DFT results

With GGA-PBEsol, we obtain for the (1 1 0) facet of L10 PdCd (6.4-Å-thick slab) a specific surface energy of 1.24 J m-2.